DFT results

compound  symmetry  case  theory  remark  result
GeO2 in its rutile form  -  stress-free, space group P42/mnm, the ideal rutile cell's axes a ≤ b, single domain at 0 K and fixed strain  LDA  the same calculation in r2SCAN+rVV10 missed its lab check  large-signal εr (E ∥ b, ±1 MV/cm) 14.3; electric-field-induced polarisation in the b direction under 1 MV/cm 1.18 μC/cm²; charged energy density for a b-axis field of 1 MV/cm 0.59 J/cm³
Rh_Al in the topmost plane of θ-CuAl2(001) (Al termination)  -  off-site relaxation of Rh  rev-vdW-DF2  this method missed its lab check on pure metals  E_f(Rh_Al) with respect to solid Rh and Al -0.70 eV; segregation energy relative to the equivalent site 4.7 Å below the surface (negative if this site is favored) 0.13 eV
alpha-aluminium oxide  #167  substitutional Sr on the Al site, q = -1, Sr displaced from the lattice site after relaxation  HSE06  -  interatomic distance from Sr to each of its 3 nearest O among the neighbours of Sr and of its original site 2.13 angstrom; Sr–O stretching force constant for the 3 nearest O atoms among the neighbors of Sr and of its initial site 14.6 eV/Å²; d(Sr–O) for the 4th–6th nearest O atoms among those neighbouring Sr or its original site 2.44 angstrom; stretching constant k(Sr–O) for the 4th–6th nearest O among atoms neighboring Sr or its starting site 2.9 eV/Å²
magnesium-doped tetragonal HfO2 (space group P42/nmc) with Mg on 3.12% of its cation sites and compensating vacancies on 1.56% of its O sites  -  polar-phase (001) in-plane lattice, ε∥ = 0%, this phase in its lowest-energy epitaxial orientation, single quasirandom Hf31MgO63 supercell  r2SCAN+rVV10  the tetragonal cell is distorted, and is tetragonal only on average  effective coordination of Mg atoms 4.8; mean bond length at Mg sites 2.067 angstrom; effective coordination of Hf atoms 6.5; mean bond length at Hf sites 2.125 angstrom; effective coordination of O atoms 3.3; mean bond length at O sites 2.126 angstrom
amorphous InGaZnO4 generated with a cooling rate of 3 K/ps  -  Ga atom (neighbours O at 1.82, 1.84 and 1.96 Å; H at 1.72 and 1.76 Å; nearest metal Zn at 2.89 Å; 1.66 Å from the defect) at an O vacancy holding two H (charge 0; as two H on metals; the missing O was bonded to 2 In, 1 Ga and 1 Zn; nearest metals Ga at 1.7 Å, Zn at 2.0 Å, In at 2.2 Å, In at 2.6 Å and Zn at 3.3 Å)  HSE06 on r2SCAN geometries  such values missed their lab check; a learned potential made the glass  ⁷¹Ga quadrupolar coupling constant C_Q -13.1 MHz; electric-field-gradient (EFG) asymmetry η 0.80
amorphous Si3N4 surface terminated with 4.3 NH2 and 4.3 NH per nm²  -  etch step (*N)3Si(NH2) + HF(g) → (*N)3SiF + NH3(g) (HF replacing NH2), at the Si atom initially coordinated to four N atoms at 1.72, 1.75, 1.77 and 1.77 Å, breaking the 1.72 Å bond, 1.16 nm² supercell  r2SCAN+rVV10  not checked against measurements; one patch of a glass that a learned potential made; one site of one small amorphous model; the surface is metastable, as it has a lower form  adsorption energy of the pre-reaction complex (negative if exothermic) -1.01 eV
Ru2Si  #62  off-stoichiometric, +0.2 at.% Si  RPBE + transition-state theory with r2SCAN vibrations  the same calculation in r2SCAN missed its lab check on diffusion in compounds; a lower path may exist  Ea of the net-transport (non-tracer) diffusivity of Si along b at 300 °C 1.98 eV; lg D of Si parallel to b at 100 °C, mass-transport diffusivity rather than tracer diffusivity, D in cm² s⁻¹ -32.7; lg D of Si parallel to b at 300 °C, mass-transport diffusivity rather than tracer diffusivity, D in cm² s⁻¹ -23.3; lg D of Si parallel to b at 400 °C, mass-transport diffusivity rather than tracer diffusivity, D in cm² s⁻¹ -20.7
Y-substituted SrHfO3 perovskite (2 Y replacing Hf, 1 O vacancy, 8-f.u. cell)  -  most stable configuration found, fully relaxed, Pm symmetry, pseudocubic a ≤ b ≤ c, clamped single-domain values at 0 K  PBEsol  the same calculation in r2SCAN+rVV10 missed its lab check  lowest principal static dielectric constant 24.8; principal static dielectric constant ε2 (ε1 ≤ ε2 ≤ ε3) 27.8; largest eigenvalue of the static dielectric tensor 35.5
reaction RhO(hfac)* → Rh(hfac)* + O* on Rh(111)  -  hfac: hexafluoroacetylacetonate  rev-vdW-DF2  -  Rh-O separation at the saddle point for the dissociating bond 2.57 angstrom; absolute value of the transition-state imaginary frequency, frozen slab 180 cm⁻¹; q_ads(TS), net Bader charge -1.15 e; ZPE difference between transition state and initial state -0.03 eV
gas-phase dissociation SiMe3(iPr)⁺ → SiMe3 + iPr⁺  -  -  ωB97M-V//ωB97X-D3(BJ)  not checked against measurements  dissociation energy D_0 2.47 eV
wurtzite gallium(III) nitride  -  substitutional Li on the Ga site, charge 0, spin 1, about Cs symmetry, nucleus: Ga with 4 N at 1.89 to 1.97 Å, 3.86 Å from the atom with the most spin, mean of 2 alike  PBEsol on HSE06 geometries  the isotropic part lacks core polarization  ⁶⁹Ga isotropic hyperfine coupling -11.1 MHz; ⁶⁹Ga anisotropic hyperfine parameter b (A∥ = a + 2b) 0.28 MHz
tetragonal (P42/nmc) ZrO2 with Si on 6.25% of the cation sites  -  clamped to the polar phase's (001) plane at 0% biaxial strain, in its own lowest orientation, one quasi-random Zr30Si2O64 cell  r2SCAN+rVV10  the tetragonal cell is distorted, and is tetragonal only on average  Bader charge of Si (average) 3.31 e; Bader charge of Zr (average) 2.69 e; Bader charge of O (average) -1.36 e